Simulation summary

## TaMnGaC (P-3m1)
DFT-r2SCAN results
remark: metallic, and in good metals electrons carry most of the heat
bulk modulus divided by modulus of rigidity: 1.59
longitudinal speed of sound: 5.65 km s⁻¹
transverse sound velocity: 3.30 km s⁻¹
mean sound velocity v_m: 3.66 km s⁻¹
Debye temperature: 466 K
minimal lattice thermal conductivity (k_min): 1.2 W/(m K)

## In₂Sn₃S₇ (P2₁/m)
r²SCAN shifted to the HSE06 gap results
refractive index at 589 nm at 33° to the c axis: 3.20
refractive index at 589 nm for light polarized along b: 3.43
refractive index at 589 nm in a direction 17° from the a axis: 3.75

## Y₆AgSe₅ (C2/m)
DFT-r2SCAN results
worst-axis ρ_0λ: 40.7 ×10⁻¹⁶ Ω m²

## KRhSeS (R3m)
r²SCAN shifted to the HSE06 gap results
n(E ⊥ c) at 589 nm: 3.71
refractive index n in the crystallographic c direction at λ = 589 nm: 2.91

## Tl4Pm3HoS8 (R-3m)
r²SCAN+rVV10 shifted to the HSE06 gap results
n(E ⊥ c) at 589 nm: 2.75
refractive index n in the crystallographic c direction at λ = 589 nm: 2.82

## MgAg2Zn9 (R-3m)
DFT-r2SCAN results
average QTAIM charge of Mg: 1.59 e
average QTAIM charge of Ag: -0.17 e
average QTAIM charge of Zn: -0.14 e

## Cs₆H₂Br₃Cl (C2/m)
r²SCAN+rVV10 results
magnitude of C_Q(Cl): 1.05 MHz
maximum chlorine nuclear quadrupole resonance (NQR) frequency: 0.528 MHz

## B2 rhodium aluminide (Pm3̄m)
DFT-r2SCAN results
remark: metallic, and in good metals electrons carry most of the heat
κ_e (Wiedemann–Franz, 300 K): 170 W/(m K)
bulk modulus divided by modulus of rigidity: 1.84
longitudinal speed of sound: 6.75 km s⁻¹
transverse sound velocity: 3.79 km s⁻¹
mean sound velocity v_m: 4.22 km s⁻¹
Debye temperature: 531 K
minimal lattice thermal conductivity (k_min): 1.4 W/(m K)